We ran DFT (PBE) on TaSiC2 [P3m1] and found that its volumetric mass density is 7.796 g/cm³, its average nearest-neighbor distance is 1.970 angstrom, its a is 3.240 angstrom, its c is 16.38 angstrom and its mean distance between the tantalum site and the 4 closest atoms is 2.070 angstrom. When L10 FeNi [P4/mmm, no. 123] (ε$_{biax}$ = +1% in the (001) plane) is calculated with LDA (VWN), the electronic DOS in a window of about ±0.2 eV centered on the Fermi energy is 0.697 states/eV per atom, the Fermi-surface average of v$_F$ is 4.217 10⁵ m/s, the near-E$_F$ spin polarization is -28.47 % and the largest on-site spin moment is 2.512 μ_B. Experimentally, unstrained Fe0.5Ni0.5 (alloy, Fm-3m) has an ordered moment of 2.54 μB (single crystal, for Fe, 300 K, disordered, neutron scattering). When Ga$_3$NPAs [Imm2, no. 44] is calculated with DFT (PBEsol), the bulk modulus K is 97 GPa. We ran PBE+U on SrSb$_2$Fe$_2$O$_7$ [R32, no. 155] and found that its formation enthalpy is -2.0 eV atom⁻¹.